Calculated properties

formula & case & functional & remark & result \\
\hline
atomic H adsorbed on Ru(0001) precovered with 0.6 cymene per nm² & 1.59 nm² cell, cymene: p-cymene & optB88-vdW//rev-vdW-DF2 & the same calculation in rev-vdW-DF2 missed its lab check on clean surfaces & formation energy (against H2(g)) -0.50 eV \\
cyclo[CCCH(O)CCHCH]* on Mo(111) & - & optB88-vdW//rev-vdW-DF2 & the same calculation in rev-vdW-DF2 missed its lab check & formation energy (against H2O(g), CH4(g) and H2(g)) 6.24 eV \\
oxygen interstitial (O_i) in low-density amorphous InGaZnO4, density 5.24 g/cc & at a site where it rests at charge 0 as a peroxide ion, with O bonded to Ga at 1.99 Å, In at 2.21 Å, and O bonded to Zn at 2.07 Å, In at 2.25 Å, Zn at 2.29 Å, Fermi level at the conduction band minimum, against ½O2 & HISS & a learned potential made the glass; not checked against measurements, and a related check on crystals missed; a single hole may be bound too weakly; one site in one model; a lower form of another sort isn't counted & formation energy (charge -1) 0.03 eV \\